Calculated properties

With r2SCAN+rVV10, we obtain for GaCl$_3$ on Ru(0001) precovered with 0.25 ML O in hcp sites, (2×2) cell (adsorbed without dissociation, 0.99/nm²) (remark: at best metastable, as a reacted form is lower in r2SCAN+rVV10) a shortest bond from adsorbate Cl to surface Ru of 2.48 Å, a shortest bond from adsorbate Ga to surface O of 1.90 Å and a largest change in d(Ga–Cl) from the free to the adsorbed molecule of 0.187 Å.